Formula & Symmetry & Functional & Result \\
\hline
SrMg(CO3)2 & R-3 & r2SCAN & modulus of rigidity 38.2 GPa; Young's modulus E 100 GPa; negative ratio of transverse to axial strain 0.31; density 3.36 g/cm^3; bulk modulus B 83.5 GPa; universal elastic anisotropy (AU) 2.6 \\
orthorhombic Y3NbN4 & Cmmm, #65 & r2SCAN & 450 nm reflectance 19 %; 550 nm reflectance 15 %; 633 nm reflectance 41 %; 650 nm reflectance 47 % \\